With GW (G0W0@PBE), we obtain for BN (boron nitride) in F4̄3m a calculated band gap of 5.96 eV. As measured, BN (F-43m) has a band gap of 6.1 eV (zinc blende, indirect).